Simulation summary

We ran HSE06 on a neutral V_As center (site 1 of 2) in ordered GaAs0.8Sb0.2 (I-4m2, #119) (30-atom supercell, elemental reference states) (remark: doubtful: it includes the strain energy of another functional's geometry) and found that its E_f is 3.76 eV.
When a neutral V_Ir center in Zn2IrMgO6 (R3, #146) (40-atom supercell, elemental reference states) is calculated with r²SCAN, the E_f is 8.18 eV.
When a neutral V_Cr center (site 2 of 3) in Cr5TlS8 (C2/m, #12) (28-atom supercell, elemental reference states) is calculated with PBEsol (remark: not the ground state; doubtful: it relaxed to a cell whose proportions differ from the given one's by over 8%), the E_f is 2.05 eV.
We ran MACE-MPA-0 (machine-learned potential) on a neutral Hg_i center in ordered Hg0.5Zn0.5Se (P3m1, #156) (48-atom supercell, elemental reference states) and found that its E_f is 1.24 eV.
We ran r2SCAN+D3(BJ) on a neutral V_As center (site 1 of 5) in Al6GaP2As5 (R3m, #160) (42-atom supercell, elemental reference states) (remark: doubtful: it includes the strain energy of another functional's geometry) and found that its E_f is 4.05 eV.
When a neutral In-on-Sc antisite (site 1 of 2) in Y3Sc2In2N7 (R3m) (42-atom cell, from the pure elements) is calculated with r²SCAN, the E_f is 4.38 eV.
We ran r²SCAN on a neutral Hg_Cd center in Hg3CdS2Te2 (R3m, #160) (32-atom supercell, elemental reference states) and found that its E_f is 0.74 eV.
We ran LDA on a neutral As_P center (site 2 of 2) in Ga7P2As5 (Cm, #8) (28-atom supercell, elemental reference states) (remark: doubtful: it includes the strain energy of another functional's geometry) and found that its E_f is 0.08 eV.
We ran BEEF-vdW on a neutral Ta_Nb center in NbTaHf2C4 (R-3m, #166) (32-atom supercell, elemental reference states) (remark: doubtful: it includes the strain energy of another functional's geometry) and found that its E_f is -0.17 eV.
We ran HSE06 on a neutral Te_Ga center in ordered In0.6Ga0.4Te (C2/m, #12) (30-atom supercell, elemental reference states) (remark: doubtful: it includes the strain energy of another functional's geometry) and found that its E_f is 0.99 eV.
When a neutral Zn_i center in ZnLaSi (P63/mmc, #194) (24-atom supercell, elemental reference states) is calculated with PBEsol, the E_f is 1.13 eV.
When a neutral H interstitial in SrSbAsO6 (P312) (27-atom cell, from the pure elements) is calculated with r²SCAN, the E_f is 1.13 eV.
When a neutral V_Ni center (site 2 of 4) in Ni7Ir3 (C2/m, #12) (Ir-rich case, periodic cell with 30 atoms) is calculated with r²SCAN, the E_f is 1.73 eV.
When a neutral O_i center in La6CO5 (C2/m, #12) (36-atom supercell, elemental reference states) is calculated with optB88-vdW (remark: doubtful: it includes the strain energy of another functional's geometry), the E_f is -3.98 eV.
When a neutral Cu_i center in In3As2Sb (P-3m1, #164) (24-atom supercell, elemental reference states) is calculated with r²SCAN (remark: doubtful: it includes the strain energy of another functional's geometry), the E_f is 0.15 eV.
When a neutral Se vacancy (next to 3 Bi) in In2Bi2Se5 (P-3m1) (36-atom cell, from the pure elements) is calculated with r2SCAN+D3(BJ)-ATM, the E_f is 1.59 eV.
We ran r²SCAN on a neutral V_Al center (site 1 of 4) in Al2InN2As (Cm, #8) (36-atom supercell, elemental reference states) (remark: doubtful: a label or description may not fit the structure that was computed) and found that its E_f is 3.08 eV.
We ran AM05 on a neutral V_In center (next to 1 Bi and 5 Te) in BiIn4Te3 (I4/mmm, #139) (32-atom supercell, elemental reference states) (remark: doubtful: it includes the strain energy of another functional's geometry) and found that its E_f is 0.80 eV.
We ran HSE06 on a neutral C-on-N antisite (site 1 of 3) in ZrNb3CN3 (P3m1) (32-atom cell, from the pure elements) (remark: doubtful: it includes the strain energy of another functional's geometry) and found that its E_f is 1.22 eV.
When a neutral V_Hg center in HgCu2O4 (I41/amd, #141) (28-atom supercell, elemental reference states) is calculated with PET-OMat-S (machine-learned potential), the E_f is 2.63 eV.
When a neutral V_Ge center in Pd3Sr2Ge (R-3m, #166) (24-atom supercell, elemental reference states) is calculated with SevenNet-0 (machine-learned potential), the E_f is 1.99 eV.
When a neutral Sb_i center in RbSbTe2 (R3m, #160) (28-atom supercell, elemental reference states) is calculated with PBEsol, the E_f is 1.96 eV.
We ran MS0 on a neutral Pd-on-Hf antisite in Hf3PdNiAuAl3 (P3) (27-atom cell, from the pure elements) (remark: doubtful: it includes the strain energy of another functional's geometry) and found that its E_f is 0.93 eV.
We ran r²SCAN on a neutral N_i center in IrZrY (P31m, #157) (27-atom supercell, elemental reference states) and found that its E_f is -2.51 eV.
When a neutral Cu_Ta center in CuTaGe2 (P4/nmm, #129) (32-atom supercell, elemental reference states) is calculated with SOGGA (remark: doubtful: it includes the strain energy of another functional's geometry), the E_f is 2.14 eV.
When a neutral V_Br center (site 1 of 3) in cesium tetrabromogallate (Pnma, #62) (24-atom supercell, elemental reference states) is calculated with BEEF-vdW (remark: doubtful: it includes the strain energy of another functional's geometry), the E_f is 2.59 eV.
We ran r²SCAN on a neutral V_Cs center in MoCs2Cl4I2 (I4/mmm, #139) (36-atom supercell, elemental reference states) and found that its E_f is 4.51 eV.
We ran r2SCAN+D3(BJ)-ATM on a neutral V_O center in AlLuY2O6 (R-3, #148) (30-atom supercell, elemental reference states) and found that its E_f is 7.07 eV.
When a neutral Se-on-S antisite (site 3 of 4) in W3VS4Se4 (P3m1) (36-atom cell, from the pure elements) is calculated with r2SCAN+D3(BJ)-ATM, the E_f is 0.51 eV.
When a neutral V_Hf center (site 1 of 4) in ordered Hf0.875Zr0.125N (P-1, #2) (32-atom supercell, elemental reference states) is calculated with PBEsol, the E_f is 2.30 eV.
We ran PET-OMat-S+D3(BJ) (machine-learned potential) on a neutral Sn_S center (4-fold site) in Sn2CaS4 (Ama2, #40) (28-atom supercell, elemental reference states) and found that its E_f is 2.48 eV.
We ran r²SCAN on a neutral V_Tl center in Hg3Tl2Se4 (C2/c, #15) (36-atom supercell, elemental reference states) and found that its E_f is 1.81 eV.